First-principles data

crystal & functional & remark & log10 of the forward rate constant in s⁻¹ at 200 °C & log10 of the forward rate constant in s⁻¹ at 300 °C & log10 of the forward rate constant in s⁻¹ at 400 °C & base-10 logarithm of the per-site reverse rate constant in s⁻¹ at 300 °C and unit coverages \\
\hline
decomposition of chemisorbed or physisorbed PH$_2$ to surface-bound PH and H on Al/Rh-terminated RhAl(110) & harmonic transition-state theory on optB88-vdW//rev-vdW-DF2 & the same calculation in rev-vdW-DF2 missed its lab check on barriers & 9.5 & 10.2 & 10.7 & 10.0 \\